{"compound": "C on N's site with added H near the interface of Si3N4 on the polar faces of GaN", "system": "1.4 Å into the GaN from interface 1, the Ga face, (0001), of GaN against Si3N4", "method": "DFT-HSE06", "remark": "one site in one model; its depth differs with its charge; not checked against measurements", "binding energy (positive if bound) relative to interstitial H 4.9 Å into the GaN (Fermi level at the VBM of GaN) [eV]": 0.32, "binding energy (positive if bound) relative to interstitial H 4.9 Å into the GaN (Fermi level at mid-gap of GaN) [eV]": 1.68, "binding energy (positive if bound) relative to interstitial H 4.9 Å into the GaN (Fermi level at the CBM of GaN) [eV]": 1.68}